{"compound": "gaseous Ti(NMe2)(OH)", "system": "name: (dimethylamido)(hydroxo)titanium", "method": "ωB97X-D3(BJ)", "Hirshfeld charge on the Ti atom [e]": 0.42, "Hirshfeld charge on the dimethylamido ligand [e]": -0.17, "Hirshfeld charge on the hydroxo ligand [e]": -0.25, "Hirshfeld spin population on the Ti atom": 1.91, "Hirshfeld spin population on the dimethylamido ligand": 0.06, "Hirshfeld spin population on the hydroxo ligand": 0.02}
{"compound": "CHC(O)O adsorbate on Ru(10-11)", "method": "rev-vdW-DF2", "shortest bond from adsorbate C to surface Ru [Å]": 2.08, "shortest bond from adsorbate O to surface Ru [Å]": 2.07, "C-H bond length within the adsorbate [Å]": 1.10, "C-C bond length within the adsorbate [Å]": 1.47, "longest C-O bond length within the adsorbate [Å]": 1.42}
{"compound": "CH3CHO adsorbed on Ir(111)", "method": "rev-vdW-DF2", "remark": "this method missed its lab check on binding energies", "harmonic free energy of adsorption at 10 Pa (200 °C) [eV]": 0.47, "harmonic free energy of adsorption at 10 Pa (300 °C) [eV]": 0.75, "harmonic free energy of adsorption at 10 Pa (400 °C) [eV]": 1.03}
{"compound": "electron-induced dipolar dissociation of gaseous InH3(AsH3) into H⁻ and InH2(AsH3)⁺", "method": "r²SCAN-D4//ωB97X-D3(BJ)", "remark": "not checked against measurements", "thermochemical threshold energy at 0 K [eV]": 8.28}
{"compound": "adsorbed SiHCl3 on bare amorphous InGaZnO4", "system": "intact molecule, surface coverage 0.86 nm^-2", "method": "r²SCAN+rVV10", "remark": "partly dissociated, with a bond stretched by over 18%; one small patch, and a learned potential made the glass; at best metastable, as a reacted form is lower in r2SCAN+rVV10", "deformation energy of the surface [eV]": 1.81, "deformation energy of the adsorbate [eV]": 2.95, "interaction energy of the deformed adsorbate and surface [eV]": -6.18, "nonlocal dispersion term of the adsorption energy [eV]": -0.47, "zero-point energy change on adsorption [eV]": 0.02, "highest harmonic wavenumber of the adsorbate [cm-1]": 1637}
{"compound": "CH3C(O)CC(CH3)O* → CH3CCC(CH3)O* + O* on Mo(110)", "method": "harmonic transition-state theory on optB88-vdW//rev-vdW-DF2", "remark": "the same calculation in rev-vdW-DF2 missed its lab check on barriers", "log10 of the forward rate constant in s⁻¹ (200 °C)": 9.7, "log10 of the forward rate constant in s⁻¹ (300 °C)": 10.2, "log10 of the forward rate constant in s⁻¹ (400 °C)": 10.6, "log10 of the backward rate constant in s⁻¹ (300 °C, per site at unit coverages)": -4.8}
{"compound": "4-formula-unit perovskite SrTiO3 cell containing 1 Al in place of Ti and 1 H on interstitial sites", "system": "lowest-energy config. found, stress = 0, SG P1, pseudocubic a ≤ b ≤ c", "method": "r²SCAN+rVV10", "remark": "not checked against measurements; omits the quantum motion that keeps real SrTiO3 non-polar; includes local shifts around the defects", "mean polar displacement of Ti along a [Å]": 0.051, "mean polar displacement of Ti along b [Å]": 0.012, "mean polar displacement of Ti along c [Å]": 0.114}
{"compound": "amorphous HfO2 with 6.7 OH per nm²", "system": "tetrakis(dimethylamido)hafnium adsorbed on a full inhibitor layer of pyrrole (bound by pyrrole + OH* → C4H4N* + H2O; 3.3 per nm²), less one molecule per cell,, 1.19 nm² cell, gas at 10 Pa", "method": "transition-state theory on HSE06-D3(BJ)//r²SCAN+rVV10", "remark": "not checked against measurements; one patch of a glass that a learned potential made; with estimated vibrations", "log10 of the equilibrium fractional coverage by the intact molecule, ignoring reactions (250 °C)": -2.5}
{"compound": "bare copper(111)", "system": "reaction [I]* + Ru(EtCp)2 → EtCp* + [I]Ru(EtCp) (Ru(EtCp)2 = bis(ethylcyclopentadienyl)ruthenium) at a full inhibitor layer of iodoethane (bound by EtI → C2H5* + I*; 2.7 per nm²), less one molecule per cell,, 1.48 nm² supercell", "method": "r²SCAN+rVV10", "remark": "an unconfirmed saddle", "Bader charge of the reacting Cu atom at the transition state [e]": 0.10, "Bader charge of the reacting I atom at the transition state [e]": -0.35, "Bader charge of the reacting Ru atom at the transition state [e]": 0.66}
{"compound": "an SnS-type monolayer of SnTe", "system": "at -2% biaxial strain, in a form with no polar shift, on the polar form's lattice", "method": "HSE06 on r²SCAN+rVV10 geometries", "remark": "not checked against measurements", "energy relative to the polar form [meV per 4-atom cell]": 2.92}
{"compound": "polar orthorhombic (Pca21) Hf0.5Zr0.5O2 with Y on 6.25% of the cation sites and compensating vacancies on 1.56% of the O sites", "system": "stress-free, one quasi-random Hf15Zr15Y2O63 cell", "method": "HSE06 on r²SCAN+rVV10 geometries", "remark": "not checked against measurements", "calculated band gap (counting any defect levels) [eV]": 4.90}
{"compound": "WOI2 adsorbate on W(110)", "method": "detailed balance with unit sticking on RPBE//rev-vdW-DF2", "remark": "the same calculation in rev-vdW-DF2 missed its lab check on binding energies; some starts fell apart, so it may be short-lived", "log10 of the desorption rate constant in s⁻¹ (200 °C)": -26.3, "log10 of the desorption rate constant in s⁻¹ (300 °C)": -18.5, "log10 of the desorption rate constant in s⁻¹ (400 °C)": -13.0}
{"compound": "amorphous In-Zn oxide (In:Zn = 1:3)", "system": "Zn atom (neighbours O at 1.94, 1.98 and 2.04 Å; H at 1.72 Å; nearest metal Zn at 2.60 Å; 1.72 Å from the defect) at interstitial H (charge -1; as H on metal; nearest metals Zn at 1.7 Å, Zn at 1.8 Å, Zn at 2.5 Å, Zn at 2.6 Å and Zn at 3.0 Å)", "method": "HSE06 on r²SCAN geometries", "remark": "such values missed their lab check; a learned potential made the glass; usually not the lowest form at this charge; includes a lasting rearrangement of the glass", "quadrupole coupling C_Q of ⁶⁷Zn [MHz]": -15.4, "field-gradient asymmetry η": 0.78}
{"compound": "third transition state in the aqueous cleavage of the Si-N bond of Si(NHSiH3)(OSiH3)(OH)-NHSiH3 (a cluster model of silicon oxynitride) by OH⁻", "system": "3 further explicit waters, etchant at 1 mol/L, associative path; at this point: Si-N breaks", "method": "B3LYP-D4/C-PCM", "Si-N distance (bond to the leaving group) [Å]": 2.433, "magnitude of the imaginary frequency [cm-1]": 113}
{"compound": "unsupported 5-cation-layer (111) slab cleaved from ferroelectric o-ZrO2 (Pca21)", "system": "polar axis [001], (1×2) surface cell of 92 Å² with 1 × (F⁻ adsorbed on the P+ surface, F substituted for O on the P− surface)", "method": "one-shot HSE06 on r²SCAN+rVV10 orbitals and geometries", "remark": "this method missed its lab check; the k-mesh can miss a band edge", "ionisation energy (from the bulk band edge, polarization's positive face) [eV]": 7.90, "ionisation energy (from the bulk band edge, polarization's negative face) [eV]": 8.43}
{"compound": "Ti-doped m-ZrO2 (P21/c), 6.25 cat% Ti", "system": "coherent with the (001) plane of the polar phase at 0% biaxial strain, in its own most stable orientation, one SQS supercell (Zr30Ti2O64)", "method": "PBEsol", "remark": "not checked against measurements", "mean static permittivity (at fixed strain)": 21.9, "static permittivity normal to the film (at fixed strain, with its long axis along the film's normal and its twofold axis in the film's plane)": 17.8, "mean optical permittivity": 5.46, "lowest principal static permittivity (at fixed strain)": 17.4, "middle principal static permittivity (at fixed strain)": 23.7, "highest principal static permittivity (at fixed strain)": 24.8}